Simulation summary

Q: What does r2SCAN give for the (102) surface of TbRhAs (Pnma)?
A: The E_vac − EF is 3.09 eV.